Computed values

crystal & symmetry & functional & average volume per atom [A^3/atom] \\
\hline
Na$_5$Li & P$\bar{6}$2m & r2SCAN & 35.0 \\